Task: estimate the rev-vdW-DF2 result for the molybdenum tin sulfide MoSn2S6 (space group No. 12) (-1.2% biaxial strain in the (001) plane).
Answer: average DOS within approximately ±0.2 eV of the Fermi level 0.432 states/eV per atom, spin polarization P close to the Fermi level 33.88 %, highest spin moment of any atom 0.492 μB, elastic strain energy 2.033 meV atom⁻¹ and avg. in-plane stress (+ = tension) -1.180 GPa